Calculated properties

diamond cubic Si (Fd-3m), Au on Si's site next to Sb on Si's site, net spin 1 μB at charge +1 and 2 μB at charge 0 by HISS (remark: the spin is unsure; the carrier changes its orbital on the way; such barriers missed their lab check, and real ones can be far lower) → non-radiative electron-capture barrier by Marcus theory, starting from charge state +1 1.57 eV, Marcus hole-capture barrier, q = 0 0.10 eV
protolytic elimination of HI from MoO₂I₂ + CH₃OH to form MoO₂(CH₃O)I in the gas phase by ωB97X-D3(BJ) → entropy of reaction at 298 K and 1 bar -2.1 J/(mol K), change in zero-point energy on reaction -12.3 kJ/mol